{"formula": "NH3 on S's site in free-standing monolayer 2H-MoS2", "xc": "r2SCAN+rVV10", "remark": "the same atoms are lower as another defect; a lower bound, as the guest's own compounds aren't counted; not checked against measurements", "charge-neutral formation energy, Mo-rich limit, with N2 and H2 molecules as the N and H references [eV]": 0.32, "charge-neutral formation energy, S-rich limit, with N2 and H2 molecules as the N and H references [eV]": 1.71}
{"formula": "ruthenium atom replacing tungsten next to a missing selenium atom in a free-standing 2H-WSe2 monolayer", "xc": "r2SCAN+rVV10", "remark": "not checked against measurements", "formation energy when neutral (from hcp Ru, bcc W and solid Se) [eV]": 3.64}
{"formula": "Bi adatom defect in free-standing monolayer WS2 (2H phase)", "xc": "r2SCAN+rVV10", "remark": "not checked against measurements", "E_form of the neutral state, Bi-rich limit (μ_Bi = bulk Bi) [eV]": 2.27}
{"formula": "an adatom of Cu on free-standing monolayer 1T-PtSe2", "xc": "HSE", "remark": "a hybrid suits the metal reservoir poorly; not checked against measurements", "E^f[D^0] with fcc Cu as the Cu reservoir [eV]": 1.58}
{"formula": "Sn on B's site in free-standing monolayer h-BN", "xc": "HSE", "remark": "depends on the cell's size; a lower bound, as the guest's own compounds aren't counted; not checked against measurements", "E_f(q = 0), B-rich, μ_Sn = μ(α-Sn) [eV]": 6.14, "E_f(q = 0), N-rich, μ_Sn = μ(α-Sn) [eV]": 3.47}
{"formula": "Nb_Hf point defect in suspended monolayer 1T-HfS2", "xc": "r2SCAN+rVV10", "remark": "a lower bound, as the guest's own compounds aren't counted; not checked against measurements", "energy of formation when neutral, hafnium-rich, taking niobium from its bcc crystal [eV]": 2.43, "energy of formation when neutral, sulfur-rich, taking niobium from its bcc crystal [eV]": -2.78}
{"formula": "W on Mo's site beside a vacancy of Se in free-standing monolayer 2H-MoSe2", "xc": "HSE", "remark": "a lower bound, as the guest's own compounds aren't counted; not checked against measurements", "energy of formation when neutral, molybdenum-rich, taking tungsten from its bcc crystal [eV]": 2.05, "energy of formation when neutral, selenium-rich, taking tungsten from its bcc crystal [eV]": 0.89}
{"formula": "H on Se's site in free-standing monolayer 1T-HfSe2", "xc": "HSE", "remark": "depends on the cell's size; a lower bound, as the guest's own compounds aren't counted; not checked against measurements", "defect formation energy in the neutral charge state, Hf-rich limit, H2 gas as the H reservoir [eV]": 0.26, "defect formation energy in the neutral charge state, Se-rich limit, H2 gas as the H reservoir [eV]": 2.59}
{"formula": "lone Ti adatom on free-standing phosphorene-like (puckered) monolayer GeS", "xc": "r2SCAN+rVV10", "remark": "the same atoms are lower as another defect; not checked against measurements", "E_f^0 referenced to hcp titanium [eV]": 1.61}
{"formula": "Zr_W point defect in suspended monolayer 2H-WTe2", "xc": "r2SCAN+rVV10", "remark": "not checked against measurements", "E_f(q = 0), μ_Zr = μ(hcp Zr), μ_W = μ(bcc W) [eV]": -1.76}
{"formula": "GaSe (monolayer, freestanding) with OH in place of one selenium atom", "xc": "rev-vdW-DF2", "remark": "not checked against measurements", "formation energy when neutral (from O2 gas, H2 gas and solid Se) [eV]": -0.54}
{"formula": "Pd_Pt point defect in suspended monolayer 1T-PtS2", "xc": "rev-vdW-DF2", "remark": "not checked against measurements", "formation energy when neutral (from fcc Pd and fcc Pt) [eV]": 0.52}